Calculated properties

Crystal	Space group	Functional	Remark	Result
Pd12ZnBi3	P4/mmm, tetragonal	DFT-r2SCAN	-	occupation n_4d per Pd atom 9.4; occupied Pd 4d band center relative to the Fermi level -2.85 eV; occupation n_3d per Zn atom 10; occupied Zn 3d band center relative to the Fermi level -7.08 eV; occupation n_6s per Bi atom 1.7; occupied Bi 6s band center relative to the Fermi level -11.47 eV
La3YMn4Si4	P4mm, tetragonal	DFT-r2SCAN	-	5d-projected local density of states at the Fermi level per eV per lanthanum atom 0.40; 4f-projected local density of states at the Fermi level per eV per lanthanum atom 0.051; 4d-projected local density of states at the Fermi level per eV per yttrium atom 0.29; 3d-projected local density of states at the Fermi level per eV per manganese atom 0.25; 3p-projected local density of states at the Fermi level per eV per silicon atom 0.071
Na2TmReN4	Pmn21	DFT-HSE06	4f levels left out	calculated minimum vertical gap between the valence and conduction bands 3.74 eV; calculated SOC-corrected band gap 3.62 eV; calculated direct band gap with SOC 3.67 eV
NiSnOS	P-1, triclinic	DFT-r2SCAN	-	G-modulus 25.2 GPa; E 61.7 GPa; Poisson's ratio (μ) 0.22; density 5.58 g/cm3; bulk modulus 30.0 GPa; elastic anisotropy (universal index) 2.3
Ca2PdAuP2	P-6m2, hexagonal	DFT-r2SCAN	-	unscreened Drude ħω_p 4.12 eV; smallest eigenvalue of the unscreened plasma frequency tensor 0.24 eV; lowest plasmon energy 1.59 eV; interband threshold energy Eib 0.55 eV; transparency bandwidth above the plasmon resonance 0.00 eV; fraction of incident sunlight absorbed by an opaque specimen 54 %
KNaAgF6	C2, monoclinic	DFT-r2SCAN	-	electron density-of-states effective mass 14 m₀; 300 K effective density of conduction-band states NC 1.3e+21 cm^-3; separation between the spin-up and spin-down conduction band minima 0.33 eV; hole effective mass mp* 40 m₀; mh* (DOS) 21 m₀; effective DOS Nv (T = 300 K) 2.4e+21 cm^-3
NiPdTe3	Pm, monoclinic	DFT-r2SCAN	-	unscreened Drude ħω_p 3.64 eV; smallest eigenvalue of the unscreened plasma frequency tensor 2.60 eV; lowest plasmon energy 17.32 eV; plasmonic quality factor −ε1/ε2 at 633 nm 0.58; fraction of incident sunlight absorbed by an opaque specimen 35 %; daylight transmittance of a 10 nm film 26 %
Ba2PtCu	P21/m, monoclinic	DFT-r2SCAN	-	unscreened Drude ħω_p 3.23 eV; smallest eigenvalue of the unscreened plasma frequency tensor 2.68 eV; lowest plasmon energy 6.38 eV; plasmonic quality factor −ε1/ε2 at 633 nm 0.08; fraction of incident sunlight absorbed by an opaque specimen 53 %; daylight transmittance of a 10 nm film 42 %
Fe2Pd4Au3	C2/m, monoclinic	DFT-r2SCAN	-	magnitude of the spin contribution to the iron magnetic moment in the presence of SOC 3.40 μB; magnitude of the spin contribution to the palladium magnetic moment in the presence of SOC 0.21 μB; total spin magnetic moment with spin-orbit coupling 7.44 μB per formula unit
Mg2Co5SnB2	P4/mbm, tetragonal	DFT-r2SCAN	-	average QTAIM charge of Mg 1.62 e; average QTAIM charge of Co -0.45 e; average QTAIM charge of Sn 0.02 e; average QTAIM charge of B -0.52 e
BaCoNiP2	I-4m2, tetragonal	DFT-r2SCAN	-	electric field gradient Vzz at Ba -8.75 ×10²¹ V/m²; EFG asymmetry parameter η at the Ba site 0.01; abs(CQ) for Ba 49.9 MHz; max. NQR freq. (Ba) 25.0 MHz; electric field gradient Vzz at Co -3.41 ×10²¹ V/m²; EFG asymmetry parameter η at the Co site 0.01
Tl4GaBr5	I4/mmm, tetragonal	r2SCAN+rVV10	-	electron eff. mass (ab plane) 0.37 m₀; electron effective mass along the c axis 0.46 m₀